r2SCAN ΔSCF on r2SCAN+rVV10 geometries run on surface-hydroxylated m-HfO2(-111) (2.3 OH_t and 2.3 OH_br per nm²), surface Hf atom (bonded to 6 O, and to F of the adsorbate; 1.5 Å below the adsorbate-free surface's top heavy atom; one of 2 alike) beside reacted F2 (split into 2 × F (on Hf)), surface concentration Γ = 0.76 nm⁻² (remark: its lab check passed, but had no case like this; its calibration, in a metal, may not carry over; other products may be lower; less sure for a transition metal in a compound) finished: binding energy E_b of the hafnium 4f7/2 level with respect to the vacuum level of the surface without adsorbates (calibrated to one measured line) = 21.43 eV